Task: estimate the PBEsol result for Lu substituting for Cd in CdO in Fm-3m (6.25% Lu).
Answer: density of electronic states g(E) within roughly 0.4 eV on either side of the Fermi level 0.039 states/eV per atom

Q: What does r2SCAN give for AuAsTe in Pnma?
A: The density of electronic states g(E) within roughly 0.4 eV on either side of the Fermi level is 0.264 states/eV per atom.

Q: What does TASK give for a Pt_Ru center (site 1 of 4) in trigonal Ru4Rh in P-3m1, #164 (x_Pt = 12.5%)?
A: The density of electronic states g(E) within roughly 0.4 eV on either side of the Fermi level is 0.976 states/eV per atom.

Q: What does PBEsol give for orthorhombic SrPd2Bi in Pmmn, #59?
A: The density of electronic states g(E) within roughly 0.4 eV on either side of the Fermi level is 0.498 states/eV per atom.

Q: What does r²SCAN+D3(BJ)-ATM+SOC give for a Se_Te center (4-fold site) in monoclinic Hf3PTe3 in P21/m, #11 (sublattice concentration 1/12)?
A: The density of electronic states g(E) within roughly 0.4 eV on either side of the Fermi level is 0.344 states/eV per atom.

Q: What does PBEsol give for trigonal Ni7Au2 in P-31m, #162?
A: The density of electronic states g(E) within roughly 0.4 eV on either side of the Fermi level is 1.472 states/eV per atom, the spin polarization near EF is -63.56 % and the largest single-site spin moment (m_max) is 0.655 μ_B.

Q: What does AM05 give for Ti substituting for Mo (site 1 of 4) in Mo2Ru3Co2 in P3m1 (25% Ti) (remark: doubtful)?
A: The density of electronic states g(E) within roughly 0.4 eV on either side of the Fermi level is 1.064 states/eV per atom, the spin polarization near EF is -6.97 %, the total magnetic moment per cell is 2.867 μ_B and the largest single-site spin moment (m_max) is 1.503 μ_B.

Q: What does r2SCAN give for trigonal Hf3TiSe5Te3 in P3m1, #156?
A: The density of electronic states g(E) within roughly 0.4 eV on either side of the Fermi level is 0.255 states/eV per atom.